DFT results

Q: What does r2SCAN meta-GGA give for the (101) surface plane of orthorhombic HfPo2O6 in Immm?
A: The ionization potential (IP) is 6.42 eV.

Q: What does r²SCAN+rVV10 give for the (11-20) surface plane of rhombohedral PrN in R3m (remark: 4f levels left out)?
A: The ionization potential (IP) is 3.13 eV.

Q: What does r2SCAN meta-GGA give for the (100) surface of Sc2SnS4 in Pnma?
A: The ionization potential (IP) is 5.44 eV.

Task: estimate the r2SCAN meta-GGA result for the (100) surface plane of orthorhombic NiNaF5 in P2_12_12_1 (spin-restricted).
Answer: ionization potential (IP) 9.23 eV